Calculated properties

We ran GGA-PBE on Mg2WB6 [P6/mmm] and found that its density of states within about 0.4 eV of the Fermi energy is 0.234 states/eV per atom. We ran LAK on Bi substituting for Nb (site 1 of 2) in ZrTaNb2N4 [P3m1] (under -2.4% of biaxial strain in the (0001) plane, 1 in 8) and found that its density of states within about 0.4 eV of the Fermi energy is 0.260 states/eV per atom. We ran GGA-PBE on a substitutional iridium impurity at the ruthenium site (Ir_{Ru}) in LiCrRu2 [Fm-3m] (1 in every 16 substituted) and found that its density of states within about 0.4 eV of the Fermi energy is 0.771 states/eV per atom. When a substitutional palladium impurity at the iridium site (Pd_{Ir}) in LaIrSi3 [I4mm] (1 in every 5 substituted) is calculated with GGA-PBEsol, the density of states within about 0.4 eV of the Fermi energy is 0.330 states/eV per atom. When Nb4VS8 [P6_3/mmc] is calculated with GGA-PBE (remark: doubtful), the density of states within about 0.4 eV of the Fermi energy is 0.300 states/eV per atom and the spin polarisation near the Fermi level is 31.48 %. When a neutral germanium antisite on the titanium site (Ge_{Ti}) in TiVGe2Si2 [F222] (36-atom simulation cell) is calculated with r²SCAN, the density of states within about 0.4 eV of the Fermi energy is 0.398 states/eV per atom. We ran AM05 on a substitutional gold impurity at the cobalt site (Au_{Co}) in Co2Ag [P-3m1] (12.5% Au doping) and found that its density of states within about 0.4 eV of the Fermi energy is 0.988 states/eV per atom, its spin polarisation near the Fermi level is -65.49 %, its net spin magnetization integrated over the cell is 11.88 μB and its maximum local spin moment is 1.727 μB. When Fe substituting for Ti (site 1 of 4) in Hf2Ti4C3N3 [Cm] (25% Fe) is calculated with r²SCAN, the density of states within about 0.4 eV of the Fermi energy is 0.290 states/eV per atom. When V3BiSb [R-3m] is calculated with WC, the density of states within about 0.4 eV of the Fermi energy is 0.926 states/eV per atom. When a substitutional antimony impurity at the rhenium site (Sb_{Re}) in CsGaRe2O6 [P4/mmm] (1 in every 6 substituted) is calculated with GGA-PBE, the density of states within about 0.4 eV of the Fermi energy is 0.395 states/eV per atom. We ran PBE+D3(BJ) on a substitutional bismuth impurity at the molybdenum site (Bi_{Mo}) in TiMoSe4 [P-6m2] (1 in every 4 substituted) and found that its density of states within about 0.4 eV of the Fermi energy is 0.565 states/eV per atom. We ran PW91 on HfNbV4 [R-3m] (remark: doubtful) and found that its density of states within about 0.4 eV of the Fermi energy is 1.478 states/eV per atom. When Ti3Al8 [C2/m] is calculated with r²SCAN+rVV10, the density of states within about 0.4 eV of the Fermi energy is 0.488 states/eV per atom. When a substitutional tantalum impurity at the tungsten site (Ta_{W}) (site 2 of 3) in W5Mo [Cmmm] (20% Ta doping) is calculated with r²SCAN, the density of states within about 0.4 eV of the Fermi energy is 0.422 states/eV per atom. When a substitutional bismuth impurity at the tin site (Bi_{Sn}) (next to 3 S and 3 Se) in TiSn2S3Se3 [P3m1] (25% Bi doping) is calculated with rev-vdW-DF2, the density of states within about 0.4 eV of the Fermi energy is 0.276 states/eV per atom. When YCuAsP [P4/nmm] is calculated with r²SCAN, the density of states within about 0.4 eV of the Fermi energy is 0.210 states/eV per atom. When HfMoNi2Si8 [P2/m] is calculated with GGA-PBEsol, the density of states within about 0.4 eV of the Fermi energy is 0.391 states/eV per atom, the Voigt–Reuss–Hill shear modulus is 74.40 GPa, the modulus of elasticity (Hill average) is 192.2 GPa and the maximum zone-centre vibrational frequency of the computational cell is 448.5 cm⁻¹. When PtSTe [P-3m1] is calculated with DFT-LDA, the density of states within about 0.4 eV of the Fermi energy is 0.417 states/eV per atom. When TaWO4 [Cmmm] is calculated with GGA-PBEsol, the density of states within about 0.4 eV of the Fermi energy is 0.417 states/eV per atom. When a neutral yttrium antisite on the cobalt site (Y_{Co}) in YScCo4B4 [P4/mmm] (40-atom simulation cell) is calculated with GGA-PBE, the density of states within about 0.4 eV of the Fermi energy is 0.541 states/eV per atom. We ran GGA-PBEsol on a substitutional silver impurity at the ruthenium site (Ag_{Ru}) (site 3 of 4) in Ru3Pt [P-6m2] (biaxial ε_∥ = -1% on (0001), 4.17% Ag) and found that its density of states within about 0.4 eV of the Fermi energy is 1.075 states/eV per atom. When Mn substituting for Co in CoNi3Si4 [Pm] (under +2% of biaxial strain in the (100) plane (on the ordered crystal's own axes), 1 in 4) is calculated with GGA-PBEsol, the density of states within about 0.4 eV of the Fermi energy is 0.326 states/eV per atom, the spin polarisation near the Fermi level is -3.02 %, the net spin magnetization integrated over the cell is 0.686 μB and the maximum local spin moment is 0.603 μB. When a substitutional germanium impurity at the gallium site (Ge_{Ga}) (next to 1 As, 3 In and 3 Li) in Li2InGa2As [P3m1] (1 in every 12 substituted) is calculated with revPBE, the density of states within about 0.4 eV of the Fermi energy is 0.273 states/eV per atom. When a neutral W interstitial in RbW2O6 [Fm-3m] (36-atom cell) is calculated with GGA-PBEsol, the density of states within about 0.4 eV of the Fermi energy is 0.342 states/eV per atom. We ran GGA-PBEsol on an isolated sheet of NbWS4 and found that its density of states within about 0.4 eV of the Fermi energy is 0.435 states/eV per atom. When a substitutional palladium impurity at the silver site (Pd_{Ag}) (12-fold site) in Ag3Au2InSn2 [Pm] (16.7% Pd doping) is calculated with GGA-PBEsol (remark: doubtful), the density of states within about 0.4 eV of the Fermi energy is 0.310 states/eV per atom. We ran GGA-PBEsol on a substitutional zinc impurity at the cobalt site (Zn_{Co}) (next to 8 Co and 4 Mn) in MnCo6Pt [P4/mmm] (8.33% Zn doping) and found that its density of states within about 0.4 eV of the Fermi energy is 1.342 states/eV per atom, its spin polarisation near the Fermi level is -27.21 %, its net spin magnetization integrated over the cell is 22.23 μB and its maximum local spin moment is 2.630 μB. When WTi3Se5Te3 [P3m1] is calculated with optB88-vdW, the density of states within about 0.4 eV of the Fermi energy is 0.570 states/eV per atom. We ran r²SCAN on a substitutional mercury impurity at the silver site (Hg_{Ag}) (9-fold site) in RbAg4In6 [P-6m2] (12.5% Hg doping) and found that its density of states within about 0.4 eV of the Fermi energy is 0.321 states/eV per atom. We ran r²SCAN on Se substituting for As (site 8 of 8) in Sc3B5As8 [Pm] (1 in 16) and found that its density of states within about 0.4 eV of the Fermi energy is 0.259 states/eV per atom. When a neutral tin vacancy (V_{Sn}) in Mg3Sn [P6_3/mmc] (24-atom simulation cell) is calculated with GGA-PBEsol, the density of states within about 0.4 eV of the Fermi energy is 0.429 states/eV per atom. When Si4C [I-4m2] is calculated with GGA-PBEsol, the density of states within about 0.4 eV of the Fermi energy is 0.122 states/eV per atom.